Calculated properties

| Crystal | Case | Theory | Remark | Shift in adsorption energy vs. the clean surface (positive if weaker) [eV] |
|---|---|---|---|---|
| adsorbed Mo(C6H6) on Mo(110) with preadsorbed O at 11.4 atoms/nm² | supercell area of 1.75 nm² | RPBE//rev-vdW-DF2 | the same calculation in rev-vdW-DF2 missed its lab check on clean surfaces; the layer rearranges into a higher form than its reference, and a lower one may exist; an adsorbate's ring lies on the surface, and has nearly left its metal; the layer has a lower arrangement that the search missed; the clean surface was searched harder than the layer; the clean surface's cell may differ in width; it binds differently on the clean surface | 0.87 |
| Ru(C6H6)(chd) adsorbed on Ru(10-15) precovered with 5.9 CO per nm² | 1.69 nm² cell, chd: 1,3-cyclohexadiene | RPBE//rev-vdW-DF2 | the same calculation in rev-vdW-DF2 missed its lab check on clean surfaces; an adsorbate's ring lies on the surface, and has nearly left its metal; an adsorbed state may be short-lived | 0.96 |
| HCOO adsorbed on Ir(211) precovered with 1.6 (MeCp) per nm² | 1.82 nm² cell | RPBE//rev-vdW-DF2 | the same calculation in rev-vdW-DF2 missed its lab check on clean surfaces; the clean surface's cell may differ in width | 0.07 |
| Ni(CH2CCH2)/SiCl-covered δ-Ni2Si(100) (b < a < c, Ni-terminated, 8.6 SiCl/nm²) | supercell area of 1.05 nm² | RPBE//rev-vdW-DF2 | the same calculation in rev-vdW-DF2 missed its lab check on clean surfaces; the layer has a lower arrangement that the search missed; it binds differently on the clean surface | 2.03 |
| CoCl on Al/Co-terminated CoAl(110) in the presence of preadsorbed chlorine (6.6 × 10¹⁴ atoms/cm²) | supercell area of 0.91 nm² | rev-vdW-DF2 | this method missed its lab check on clean surfaces; the program warned about an electronic state | 0.89 |
| Rh(Me-amd)(CO)2 adsorbed on Rh(111) precovered with 5.7 NH per nm² | 1.57 nm² cell, Me-amd: N,N'-dimethylacetamidinate | RPBE//rev-vdW-DF2 | the same calculation in rev-vdW-DF2 missed its lab check on clean surfaces; a ligand is bound by another atom than usual | 0.71 |
| SiH3Cl adsorbed on Co/Si-terminated CoSi(100) precovered with 2.6 acac per nm² | 1.56 nm² cell, acac: acetylacetonate | rev-vdW-DF2 | this method missed its lab check on clean surfaces; it may split as it lands; the clean surface's cell may differ in width | 1.08 |
| RhCl adsorbed on Si-terminated MnP-structured RhSi(011) (b < a < c) precovered with 3.8 Cl nm⁻² | supercell area of 1.58 nm² | rev-vdW-DF2 | this method missed its lab check on clean surfaces; an adsorbed state may be short-lived | -0.02 |
| Mo(CO)6 adsorbed on Si-terminated tetragonal MoSi2(112) precovered with 3.6 N(CH3)2 per nm² | 1.65 nm² cell | r2SCAN+rVV10//rev-vdW-DF2 | the same calculation in rev-vdW-DF2 missed its lab check on clean surfaces; an adsorbed state may be short-lived; it binds differently on the clean surface | 0.15 |
| Si3H8 adsorbed on Si-terminated IrSi(011) (b < a < c) precovered with 7.6 Si nm⁻² | supercell area of 1.57 nm² | RPBE//rev-vdW-DF2 | the same calculation in rev-vdW-DF2 missed its lab check on clean surfaces; an adsorbed state may be short-lived; it may split as it lands; it binds differently on the clean surface | -0.06 |